Simulation summary

[r2SCAN+rVV10] initially bare Ru(0001), after adsorbing 15.9 F per nm², 0.76 nm² cell (remark: from a provisional projection): average back-bond ICOHP to Ru before surface modification (bonds that stay intact, surface Ru that receives 3 added F) = -1.57 eV, ICOHP_avg,after of retained Ru–Ru back bonds for surface Ru coordinated by 3 added F = -1.40 eV